Calculated properties

harmonic transition-state theory on rev-vdW-DF2 run on dissociation of adsorbed SiF2I into adsorbed SiFI and F on the Ni/Si-terminated NiSi(111) surface (remark: this method missed its lab check on barriers) finished: base-10 logarithm of the forward reaction rate constant in s⁻¹ at 200 °C = 4.0, base-10 logarithm of the forward reaction rate constant in s⁻¹ at 300 °C = 5.5, base-10 logarithm of the forward reaction rate constant in s⁻¹ at 400 °C = 6.5
harmonic transition-state theory on optB88-vdW//rev-vdW-DF2 run on *Al(CH3)F → *Al(CH3) + *F on Al3Ti(110) (Al-terminated) (remark: the same calculation in rev-vdW-DF2 missed its lab check on barriers) finished: base-10 logarithm of the forward reaction rate constant in s⁻¹ at 200 °C = 7.7, base-10 logarithm of the forward reaction rate constant in s⁻¹ at 300 °C = 8.6, base-10 logarithm of the forward reaction rate constant in s⁻¹ at 400 °C = 9.3, log10 of the reverse rate constant in s⁻¹ at 300 °C, per site at unit coverages = 12.1
harmonic transition-state theory on RPBE//rev-vdW-DF2 run on dissociation of adsorbed CH3O into adsorbed CH3 and O on the Si/Ti-terminated Ti5Si3(0001) surface (remark: its magnetic state may differ from rev-vdW-DF2's; the program warned about an electronic state) finished: base-10 logarithm of the forward reaction rate constant in s⁻¹ at 200 °C = 3.9, base-10 logarithm of the forward reaction rate constant in s⁻¹ at 300 °C = 5.5, base-10 logarithm of the forward reaction rate constant in s⁻¹ at 400 °C = 6.7
harmonic transition-state theory on rev-vdW-DF2 run on dissociation of adsorbed CH3C(CH2)CH2 into adsorbed CH3C(CH)CH2 and H on the Al/Ir-terminated IrAl(110) surface (remark: this method missed its lab check on barriers) finished: base-10 logarithm of the forward reaction rate constant in s⁻¹ at 200 °C = 7.1, base-10 logarithm of the forward reaction rate constant in s⁻¹ at 300 °C = 8.2, base-10 logarithm of the forward reaction rate constant in s⁻¹ at 400 °C = 9.0, log10 of the reverse rate constant in s⁻¹ at 300 °C, per site at unit coverages = 7.1
harmonic transition-state theory on rev-vdW-DF2 run on dissociation of adsorbed Al(C2H5)F2 into adsorbed Al(C2H5)F and F on the Al/Ni-terminated NiAl(110) surface (remark: this method missed its lab check on barriers) finished: base-10 logarithm of the forward reaction rate constant in s⁻¹ at 200 °C = 5.9, base-10 logarithm of the forward reaction rate constant in s⁻¹ at 300 °C = 7.2, base-10 logarithm of the forward reaction rate constant in s⁻¹ at 400 °C = 8.1, log10 of the reverse rate constant in s⁻¹ at 300 °C, per site at unit coverages = 12.4, log₁₀ of the surface reaction probability per collision from the gas phase at 300 °C = 0.0
harmonic transition-state theory on rev-vdW-DF2 run on reaction (MeCp)* + O* → cyclo[C(CH2)CHCHCHCH]* + OH* on Rh(111) (remark: this method missed its lab check on barriers; the barrier may be too low, as DFT didn't follow the whole path) finished: log10 of the site-normalized forward rate constant in s⁻¹ at unit coverages, 200 °C = 2.2, log10 of the site-normalized forward rate constant in s⁻¹ at unit coverages, 300 °C = 4.1, log10 of the site-normalized forward rate constant in s⁻¹ at unit coverages, 400 °C = 5.3, log10 of the reverse rate constant in s⁻¹ at 300 °C, per site at unit coverages = 2.8
harmonic transition-state theory on optB88-vdW//rev-vdW-DF2 run on the reaction Ti(CH3)Cl* → Ti(CH3)* + Cl* on Si-terminated C49-TiSi2(021) (axes a < c < b) (remark: the same calculation in rev-vdW-DF2 missed its lab check on barriers) finished: base-10 logarithm of the forward reaction rate constant in s⁻¹ at 200 °C = 4.8, base-10 logarithm of the forward reaction rate constant in s⁻¹ at 300 °C = 6.3, base-10 logarithm of the forward reaction rate constant in s⁻¹ at 400 °C = 7.3, log10 of the reverse rate constant in s⁻¹ at 300 °C, per site at unit coverages = 9.5
harmonic transition-state theory on r2SCAN+rVV10//rev-vdW-DF2 run on splitting of surface-bound Ta(HI)(NH)I into surface-bound Ta(NH)I and HI on the nitrogen-terminated (10-11) face of the epsilon phase of TaN (remark: the same calculation in rev-vdW-DF2 missed its lab check on barriers) finished: base-10 logarithm of the forward reaction rate constant in s⁻¹ at 200 °C = 10.6, base-10 logarithm of the forward reaction rate constant in s⁻¹ at 300 °C = 10.9, base-10 logarithm of the forward reaction rate constant in s⁻¹ at 400 °C = 11.1, log10 of the reverse rate constant in s⁻¹ at 300 °C, per site at unit coverages = 8.9
harmonic transition-state theory on optB88-vdW//rev-vdW-DF2 run on CCN(ads) → CN(ads) + C(ads) on mixed-terminated (Al/Sc) Al3Sc(111) (remark: the same calculation in rev-vdW-DF2 missed its lab check on barriers) finished: base-10 logarithm of the forward reaction rate constant in s⁻¹ at 200 °C = -1.9, base-10 logarithm of the forward reaction rate constant in s⁻¹ at 300 °C = 0.7, base-10 logarithm of the forward reaction rate constant in s⁻¹ at 400 °C = 2.6
harmonic transition-state theory on optB88-vdW//rev-vdW-DF2 run on CH3CH(CH2)CH3(ads) → CH3C(CH2)CH3(ads) + H(ads) on Al-terminated θ-phase CuAl2(001) (remark: the same calculation in rev-vdW-DF2 missed its lab check on barriers) finished: base-10 logarithm of the forward reaction rate constant in s⁻¹ at 200 °C = 4.7, base-10 logarithm of the forward reaction rate constant in s⁻¹ at 300 °C = 6.2, base-10 logarithm of the forward reaction rate constant in s⁻¹ at 400 °C = 7.2, log10 of the reverse rate constant in s⁻¹ at 300 °C, per site at unit coverages = 7.4
harmonic transition-state theory on optB88-vdW//rev-vdW-DF2 run on the reaction CH3CH(O)CH2N(CH2)CH2* → CH3CH(O)CH2NCH2* + CH2* on Ni-terminated δ-Ni2Si(100) (axes b < a < c) (remark: the same calculation in rev-vdW-DF2 missed its lab check on barriers) finished: base-10 logarithm of the forward reaction rate constant in s⁻¹ at 200 °C = 0.0, base-10 logarithm of the forward reaction rate constant in s⁻¹ at 300 °C = 2.4, base-10 logarithm of the forward reaction rate constant in s⁻¹ at 400 °C = 4.0, log10 of the reverse rate constant in s⁻¹ at 300 °C, per site at unit coverages = 2.3
harmonic transition-state theory on r2SCAN+rVV10//rev-vdW-DF2 run on the reaction cyclo[CCHCHCH(O)CHCH]* + O* → cyclo[CCCHCH(O)CHCH]* + OH* on Mo(110) (remark: the same calculation in rev-vdW-DF2 missed its lab check on barriers) finished: log10 of the site-normalized forward rate constant in s⁻¹ at unit coverages, 200 °C = -1.7, log10 of the site-normalized forward rate constant in s⁻¹ at unit coverages, 300 °C = 0.9, log10 of the site-normalized forward rate constant in s⁻¹ at unit coverages, 400 °C = 2.7, log10 of the reverse rate constant in s⁻¹ at 300 °C, per site at unit coverages = 5.4
harmonic transition-state theory on optB88-vdW//rev-vdW-DF2 run on SiH* → H* + Si* on Co/Si-terminated CoSi(100) (remark: the same calculation in rev-vdW-DF2 missed its lab check on barriers) finished: base-10 logarithm of the forward reaction rate constant in s⁻¹ at 200 °C = 12.7, base-10 logarithm of the forward reaction rate constant in s⁻¹ at 300 °C = 12.8, base-10 logarithm of the forward reaction rate constant in s⁻¹ at 400 °C = 12.8, log10 of the reverse rate constant in s⁻¹ at 300 °C, per site at unit coverages = 12.8
harmonic transition-state theory on optB88-vdW//rev-vdW-DF2 run on the reaction CH2NC(CH3)NC* + O* → CHNC(CH3)NC* + OH* on Ru(0001) (remark: the same calculation in rev-vdW-DF2 missed its lab check on barriers) finished: log10 of the site-normalized forward rate constant in s⁻¹ at unit coverages, 200 °C = 0.0, log10 of the site-normalized forward rate constant in s⁻¹ at unit coverages, 300 °C = 2.3, log10 of the site-normalized forward rate constant in s⁻¹ at unit coverages, 400 °C = 3.9, log10 of the reverse rate constant in s⁻¹ at 300 °C, per site at unit coverages = 5.4
harmonic transition-state theory on rev-vdW-DF2 run on decomposition of surface-bound CH3N(CH)CH3 to surface-bound CH3N(CH)CH2 and hydrogen adatom on Ir(111) (remark: this method missed its lab check on barriers) finished: base-10 logarithm of the forward reaction rate constant in s⁻¹ at 200 °C = 5.1, base-10 logarithm of the forward reaction rate constant in s⁻¹ at 300 °C = 6.5, base-10 logarithm of the forward reaction rate constant in s⁻¹ at 400 °C = 7.5, log10 of the reverse rate constant in s⁻¹ at 300 °C, per site at unit coverages = 4.5
harmonic transition-state theory on optB88-vdW//rev-vdW-DF2 run on elementary step Mo(NH2)I3* → MoI3* + NH2* on the Mo/N termination of β-Mo2N(001) (remark: the same calculation in rev-vdW-DF2 missed its lab check on barriers; the program warned about an electronic state; close to its periodic image, so may depend on the cell's size; further bonds break past the saddle) finished: base-10 logarithm of the forward reaction rate constant in s⁻¹ at 200 °C = 1.2, base-10 logarithm of the forward reaction rate constant in s⁻¹ at 300 °C = 3.3, base-10 logarithm of the forward reaction rate constant in s⁻¹ at 400 °C = 4.8